aqueous cleavage of the Si-O bond of Si(OH)3-OAl(OH)3⁻ (a cluster model of a silicate of Al) by water (helped by H3PO4), 3 additional explicit H₂O, etchant at 1 mol L⁻¹, associative reaction path by PBE0-D3(BJ)/SMD//B3LYP-D4 (remark: this method missed its lab check; the change with temperature is unreliable; the metal has fewer neighbors than in many solids, so may react far more easily than its film; the metal may hold too few waters; forms with a further bridge, which can be much lower, were left out) → log₁₀(k_TST/s⁻¹) per bond (80 °C, [etchant] = 1 M) 0.7, log₁₀(k_TST/s⁻¹) per bond (160 °C, [etchant] = 1 M) 1.2
non-crystalline In–Ga–Zn oxide with [In]:[Ga]:[Zn] = 2:2:1, O atom (bonded to 2 In and 1 Ga; 3.60 Å from the defect) at interstitial H (charge +1; as a hydroxyl; nearest metals Zn at 2.3 Å, Zn at 2.5 Å, In at 2.7 Å, Ga at 2.9 Å and Ga at 3.0 Å) by LAK on r²SCAN geometries (remark: such values missed their lab check; a learned potential made the glass; includes a lasting rearrangement of the glass) → nuclear quadrupole coupling constant C_Q of ¹⁷O 3.20 MHz
face-centred cubic rhodium (100) with a thin melt-quenched Si3N4 cap layer, areal atomic density of layer 48 nm⁻², 2 samples averaged, 116 Å² periodic surface cell by PBEsol + Boltzmann transport (remark: the same calculation in r2SCAN missed its lab check; a learned potential made the layer) → diffusivity of surface scattering, 1 - p (0 if perfectly specular) 0.845, thickness-normalised excess resistivity Δρ·d for one surface of a thick film 5.67 μΩ cm nm
interstitial H in non-crystalline In-Ga oxide of metal ratio In:Ga = 1:5, q = -1, hydroxyl site: O coordinated by Ga (1.95 Å), Ga (2.18 Å), next O 2.26 Å away from H by r2SCAN (remark: a learned potential made the glass; this method's wavenumbers just missed their lab check) → harmonic O-H stretching frequency 3734 1/cm, O–H bond length 0.965 Å, Bader atomic charge of H 0.58 e
reaction Ru(C2H5)Cp(CO)2* → Ru(C2H4)Cp(CO)2* + H* on Ru(0001) precovered with 5.0 C2H5 per nm², lateral cell area: 1.59 nm² by rev-vdW-DF2 (remark: this method missed its lab check on clean surfaces' barriers; the layer rearranges into a higher form than its reference, and a lower one may exist; the search may have missed a lower arrangement of the layer; it binds differently on the clean surface) → ΔETS relative to the clean surface (gas-phase reference for both) 2.10 eV
bismuth-doped HfO2 in the polar Pca2_1 phase, Bi on 6.25% of cation sites with compensating V_O on 1.56% of O sites, unstressed, disorder represented by a single Hf30Bi2O63 quasirandom cell by r²SCAN+rVV10 → average AIM (Bader) charge of Bi 1.99 e, average AIM (Bader) charge of Hf 2.73 e, average AIM (Bader) charge of O -1.36 e
β-silicon nitride, As substituting for Si, charge state +1 by PBEsol → on-site force constant of As along the softest direction 34.6 eV/Å², intermediate principal value of the onsite force-constant tensor Φii of the arsenic atom 38.8 eV/Å², largest eigenvalue of the on-site force-constant matrix of As 41.7 eV/Å²
gaseous Sn(OtBu)3, name: tris(tert-butoxo)tin by B2GP-PLYP-D3(BJ)//ωB97X-D3(BJ) (remark: not checked against measurements) → vertical IP 7.62 eV, adiabatic ionisation potential (AIP) 6.75 eV, vertical EA 2.13 eV, adiabatic electron affinity 2.96 eV, vertical detachment energy of the anion 3.42 eV
atomic H adsorbed on Ge(100)-(2×1), with one H on each dimer atom, coverage 0.78 per nm² by r²SCAN+rVV10 (remark: at best metastable, as a reacted form is lower in r2SCAN+rVV10; a bond of the surface opens) → Bader net charge on the adsorbed molecule or its fragments -0.32 e, ΔE_vac on adsorption 0.02 eV, adsorbate spin magnetic moment from Hirshfeld partitioning (absolute value) 0.01 μB
amorphous Ga-Zn oxide (Ga:Zn = 2:1), Zn atom (bonded to 4 O; 2.91 Å from the defect) at interstitial H (charge -1; as a hydroxyl; nearest metals Ga at 2.5 Å, Ga at 2.5 Å, Zn at 2.9 Å, Ga at 3.0 Å and Ga at 3.2 Å) by r2SCAN (remark: not checked against measurements; a learned potential made the glass; metals trap two of the electrons, and in HSE06 such forms are almost never as stable as charge +1; includes a lasting rearrangement of the glass; without the cell's charged background, about 0.2 eV higher per unit of positive charge; with the core hole its sign may differ) → Zn 1s BE shift (initial state only) vs. mean Zn BE of the defect-free film 0.31 eV, initial-state zinc 1s core-electron binding energy minus that of the same atom without the defect 0.52 eV
Br substituting for one Si atom at a depth of 0.6 Å in Co/Si-terminated CoSi(100), Br shifts off the site during geometry optimization by BEEF-vdW on rescaled rev-vdW-DF2 geometries (remark: the same calculation in rev-vdW-DF2 missed its lab check on pure metals) → energy change on moving the impurity to this site from an equivalent site 4.4 Å below the surface -4.48 eV
gadolinium-doped ZrO2 in the polar Pca2_1 phase, Gd on 6.25% of cation sites with compensating V_O on 1.56% of O sites, unstressed, disorder represented by a single Zr30Gd2O63 quasirandom cell by r²SCAN+rVV10 (remark: not checked against measurements) → ε∞ (mean) 4.98
second transition state in the aqueous cleavage of the Si-N bond of SiCl(OH)2-NHSiH3 (a cluster model of nitride with leftover Cl) by F⁻, 3 further explicit waters, etchant at 1 mol/L, associative path; at this point: Si-N breaks and 2 H transfers by B3LYP-D4/C-PCM → Si–N distance to the leaving group 1.949 Å, absolute value of the imaginary frequency 726 1/cm
amorphous HfO2 film on amorphous In3GaZn2O8, Hf atom (bonded to 8 O at 2.01 to 2.80 Å; 2.2 Å into the amorphous HfO2 from the interface) in a stack by PBEsol ΔSCF on HSE06 geometries (remark: atoms' shifts narrowly missed their lab check; one small model of the interface; the frozen core made Hf's shifts 21% too large in test molecules) → Hf 4f XPS peak shift towards higher binding energy from the average position inside the amorphous HfO2 -0.42 eV, Hf 4f binding energy shift without final-state screening, measured from the average line inside the amorphous HfO2 -0.38 eV, final-state (relaxation) component of the Hf 4f chemical shift referenced to the mean peak position inside the amorphous HfO2 -0.04 eV
gaseous In(C5H10NOS)(Et)2 (C5H10NOS has SMILES CCN(CC)C(=O)[S-]), from the crystal with space group P21/c, 4 formula units per primitive cell by rev-vdW-DF2 → electric dipole moment 1.99 D, lowest harmonic wavenumber 24 1/cm, average In–S bond length 2.626 Å, average In–C bond length 2.179 Å
(101)-oriented α-cristobalite SiO2 with a single-silanol surface concentration of 4.9 × 10¹⁴ cm⁻², C atom (in a molecule with no bond to the surface; bonded to 3 H and C; C-C 1.51 Å; one of 3 alike) of intact adsorbed Hf(NEtMe)4, surface coverage 0.61 nm⁻² by PBEsol ΔSCF on r²SCAN+rVV10 geometries (remark: its lab check passed, but had no case like this; at best metastable, as a reacted form is lower) → carbon 1s ionisation energy referred to the adsorbate-free surface's vacuum level after calibration against a single measured line 289.81 eV